DFT results

Formula & Space group & Functional & Remark & Energy of mixing from UPdIn and UPtIn in the P-62m structure [meV/atom] \\
\hline
U3PdPt2In3 & P-6 & hybrid DFT (HSE06) & doubtful: it includes the strain energy of another functional's geometry & 7.429 \\